DFT results

Formula & Symmetry & Functional & Result \\
\hline
Rb$_{3}$La$_{2}$InS$_{6}$ & No. 12 & hybrid DFT (HSE06) & calculated bandgap energy 2.95 eV \\
Ba2AlIrO6 & Fm-3m & DFT (r2SCAN) & local magnetic moment on Ir 0.77 μB; local magnetic moment on O 0.15 μB \\
LiSiS$_{2}$ & No. 10 & DFT (r2SCAN) & electron occupation of the 3p subshell per silicon atom 2.3; electron occupation of the 3p subshell per sulfur atom 4.8; centroid of the occupied S 3p PDOS (E$_{VBM}$ = 0) -2.71 eV \\
Y(HSeO$_{3}$)(SeO$_{3}$)·2H$_{2}$O & No. 19 & r2SCAN+rVV10 & hole mass along the b-axis 3.3 m_0; hole effective mass along the a axis 7.0 m_0; hole eff. mass (c direction) 46 m_0 \\